Computed values

Task: estimate the transition-state theory on RPBE//r²SCAN+rVV10 result for the reaction O-H* + O-SiH2I* → (O)2SiH2* + HI (later ligand exchange; following O-H* + SiH2I2 → O-SiH2I* + HI; the grafted Si is bonded to one O of the surface) on amorphous InGaZnO₄ with 6.9 OH/nm² (1.16 nm² cell) (remark: r2SCAN+rVV10 missed its lab check on barriers; one patch of a glass that a learned potential made; the forward barrier counts from a state in which a bond has already changed; the saddle may be that of another motion; this method's largest rise lies between other states).
Answer: log10 k (s⁻¹) for barrier crossing starting from an intermediate, 100 °C 10.6, log10 k (s⁻¹) for barrier crossing starting from an intermediate, 200 °C 11.1, log10 k (s⁻¹) for barrier crossing starting from an intermediate, 300 °C 11.4 and log10 k (s⁻¹) for barrier crossing starting from an intermediate, 400 °C 11.7

Task: estimate the transition-state theory on rev-vdW-DF2//r²SCAN+rVV10 result for the reaction O-H* + O-InCl2* → (O)2InCl* + HCl (later ligand exchange; following O-H* + InCl3 → O-InCl2* + HCl; the grafted In is bonded to one O and one OH of the surface) on hydroxylated bixbyite In2O3(111), with 3.4 bridging OH per nm² (1.78 nm² cell) (remark: r2SCAN+rVV10 missed its lab check on barriers; the products lie above the transition state).
Answer: log10 k (k in s⁻¹) at 100 °C -14.3, log10 k (k in s⁻¹) at 200 °C -8.4, log10 k (k in s⁻¹) at 300 °C -4.6 and log10 k (k in s⁻¹) at 400 °C -1.9

Task: estimate the transition-state theory on r²SCAN+rVV10 result for the reaction O-Cr(C5H5)* + H2O → O-Cr(OH)* + CpH (co-reactant's ligand exchange; following O-H* + CrCp2 → O-Cr(C5H5)* + CpH; the grafted Cr is bonded to one O and one OH of the surface) on alpha-cristobalite SiO₂ (101) surface, single silanol coverage 4.9 /nm² (1.63 nm² cell) (remark: this method missed its lab check on barriers; a lower path may exist; the products lie above the transition state).
Answer: log10 of the rate constant in s⁻¹ from the adsorbed state at 300 °C 4.6 and log10 of the rate constant in s⁻¹ from the adsorbed state at 400 °C 5.6

Task: estimate the transition-state theory on r²SCAN+rVV10 result for the etch step (*N)SiF3 + HF(g) + H2O(g) → *NH + H2O(g) + SiF4(g) (HF breaking the last Si-N back bond, with H2O as the proton's relay; once the site has reacted with 2 HF) on amorphous Si₃N₄ surface with 4.3 F/nm² and 4.3 NH/nm² (at the Si that starts bonded to F at 1.57, F at 1.57, F at 1.58 and N at 1.68 Å, whose 1.68 Å bond breaks, 1.16 nm² cell) (remark: this method missed its lab check on barriers; a higher saddle may lie on the way; its edge-sharing tetrahedra may be unusually reactive; one patch of a glass that a learned potential made; one site of one small amorphous model; the reference surface relaxed to a lower form; the surface is metastable, as it has a lower form).
Answer: log10 of the rate constant in s⁻¹ for reaction from the adsorbed state at 25 °C -6.5, log10 of the rate constant in s⁻¹ for reaction from the adsorbed state at 250 °C 0.4 and log10 of the rate constant in s⁻¹ for reaction from the adsorbed state at 600 °C 4.1

Q: What does transition-state theory on r²SCAN+rVV10 give for the reaction Ge-H* + AlCl3 → Ge-AlCl2* + HCl (ligand exchange on a hydrogen-ended surface) on Ge(100)-2×1 with both atoms of every dimer capped by a single H (1.28 nm² cell) (remark: not checked against measurements; a higher saddle may lie on the way; other bonds change too; the products lie above the transition state)?
A: The log10 of the rate constant in s⁻¹ from the adsorbed state at 300 °C is 1.9 and the log10 of the rate constant in s⁻¹ from the adsorbed state at 400 °C is 3.6.

Task: estimate the transition-state theory on r²SCAN+rVV10 result for the etch step *Ti + *Br → TiBr(g) (the Ti is an adatom, and takes Br from the terrace) on Br-covered Ti(0001) (0.8 Br atoms per nm² on the terrace) (1.19 nm² cell) (remark: not checked against measurements; r2SCAN+rVV10's magnetism here may be an artefact; the products lie above the transition state; the saddle may be that of another motion).
Answer: log10 k for crossing the barrier at 25 °C (k in s⁻¹) 9.5, log10 k for crossing the barrier at 250 °C (k in s⁻¹) 10.7 and log10 k for crossing the barrier at 600 °C (k in s⁻¹) 11.3

Task: estimate the transition-state theory on r²SCAN+rVV10 result for the reaction WF6 → WF5* + F* (dissociative adsorption) on bare InP(110) (1.47 nm² cell) (remark: this method missed its lab check on barriers).
Answer: log10 of the rate constant in s⁻¹ from the adsorbed state at 300 °C 5.3 and log10 of the rate constant in s⁻¹ from the adsorbed state at 400 °C 6.4

Q: What does transition-state theory on HSE06-D3(BJ)//r²SCAN+rVV10 give for the reaction B(CH3)3(g) → B(CH3)2* + CH3* (dissociative adsorption) at the two atoms of one dimer (bare Si and bare Si) on silicon (001)-2x1 passivated with chlorine except at the sites involved (2.36 nm² cell) (remark: r2SCAN+rVV10 missed its lab check on barriers)?
A: The log10 of the rate constant (s⁻¹) for reaction from the adsorbed state at 800 °C is 10.1 and the log10 of the rate constant (s⁻¹) for reaction from the adsorbed state at 1000 °C is 10.2.

Q: What does transition-state theory on HSE06-D3(BJ)//r²SCAN+rVV10 give for the reaction O-InCl2* + H2O → O-InCl(OH)* + HCl (co-reactant's ligand exchange; following O-H* + InCl3 → O-InCl2* + HCl; the grafted In is bonded to one O and one OH of the surface) on hydroxylated rutile SnO₂(110) (4.7 terminal OH nm⁻², 4.7 bridging OH nm⁻²) (1.29 nm² cell) (remark: r2SCAN+rVV10 missed its lab check on barriers; sensitive to the slab's thickness; the products lie above the transition state)?
A: The log10 of the rate constant in s⁻¹ from the adsorbed state at 400 °C is 4.9.

Q: What does transition-state theory on r²SCAN+rVV10 give for the reaction F* + SiF3* → SiF4 (ligand's removal by a reducing agent's fragment; following SiF4 → SiF3* + F*; the grafted Si is bonded to one Al of the surface) on adsorbate-free Al(111) (1.10 nm² cell) (remark: not checked against measurements; the reference surface isn't in its lowest form)?
A: The log10 k (k in s⁻¹) at 100 °C is 6.9, the log10 k (k in s⁻¹) at 200 °C is 7.9, the log10 k (k in s⁻¹) at 300 °C is 8.6 and the log10 k (k in s⁻¹) at 400 °C is 9.1.

Q: What does transition-state theory on ωB97M-V//r²SCAN+rVV10 give for the ligand transfer F* + AlCl(CH3)2 → Cl* + AlF(CH3)2, which hands Cl to a top Hf atom (originally bonded to 6 F; already with 1 Cl in place of as many F) on HfF₄(100) slab (1.52 nm² cell) (remark: r2SCAN+rVV10 missed its lab check on barriers; a higher saddle may lie on the way; a lower path may exist; the products lie above the transition state; the saddle may be that of another motion)?
A: The log10 of the rate constant (s⁻¹) from the adsorbed state at 150 °C is 4.0, the log10 of the rate constant (s⁻¹) from the adsorbed state at 250 °C is 5.8 and the log10 of the rate constant (s⁻¹) from the adsorbed state at 350 °C is 7.0.

Task: estimate the transition-state theory on RPBE//r²SCAN+rVV10 result for the reaction In (adatom) + As (top layer) → In (top layer) + As (adatom) (an adatom's exchange into the top layer) on clean Si(001)-(2×1) with its surface layer replaced by As (2.36 nm² cell) (remark: not checked against measurements; a higher saddle may lie on the way).
Answer: log10 k (k in s⁻¹) at 400 °C 1.4, log10 k (k in s⁻¹) at 600 °C 3.9, log10 k (k in s⁻¹) at 800 °C 5.5 and log10 k (k in s⁻¹) at 1000 °C 6.6